Simulation summary

La2YAs3 (space group P-3m1, no. 164) by r2SCAN+rVV10 => elastic constant C11 135 GPa, elastic constant C12 38.4 GPa, elastic constant C13 51.8 GPa, elastic constant C33 124 GPa, elastic constant C44 61.8 GPa, elastic constant C14 18.5 GPa
Ba2MgAu4Ge3 (space group P-4m2, no. 115) by r²SCAN => Ba 5p orbital occupancy per atom 6.0, normalized first moment of the occupied Ba 5p projected density of states about EF -13.53 eV, Au 5d orbital occupancy per atom 9.7, normalized first moment of the occupied Au 5d projected density of states about EF -4.92 eV, Ge 4s orbital occupancy per atom 1.7, normalized first moment of the occupied Ge 4s projected density of states about EF -8.39 eV
MgNiSi (space group Pnma, no. 62) by r²SCAN => average volume per atom 14.1 A^3/atom
CaFePoO6 (space group P-31c, no. 163) by r2SCAN+U => E_VBM − E_VBM(opposite spin) 0.64 eV, opposite-spin conduction band edge above the CBM 0.33 eV
ordered Ba3BiSb0.5As0.5 (space group P21/c, no. 14) by r2SCAN+rVV10 => elastic constant C44 11.0 GPa, elastic constant C55 6.6 GPa, elastic constant C66 13.2 GPa, elastic constant C15 -0.3 GPa, elastic constant C25 -1.2 GPa, elastic constant C35 1.1 GPa
Sc3Fe4Ge2Si2 (space group Immm) by r²SCAN => net magnetic moment μ 0.00 μB per atom
CaAuBi (space group P63mc, no. 186) by r2SCAN+rVV10 => abs(CQ) for Bi 37.4 MHz, Bi NQR frequency ν_NQR (highest line) 6.23 MHz
Pd14PtSe (space group Amm2, no. 38) by r²SCAN => heat of formation 0.02 eV/atom
CaLa2Ag (space group Immm, no. 71) by r²SCAN => ε1 at 633 nm -10, absorptive part ε2 of the complex permittivity for 633 nm light 18
Rb3LaAc2S6 (space group C2/m, no. 12) by r2SCAN+rVV10 => energy separation between the two highest valence bands 0.00 eV
Cu3MnTe2S2 (space group Cmm2) by r²SCAN => EFG tensor eigenvalue Vzz for S 1.46 ×10²¹ V/m², S-site field-gradient asymmetry parameter 0.82, abs(CQ) for S 2.46 MHz, S NQR frequency ν_NQR (highest line) 1.36 MHz
Cu2MoSe4 (space group I-42m) by HSE06 => calculated Eg^dir 1.79 eV, calculated E_gap with SO coupling 1.52 eV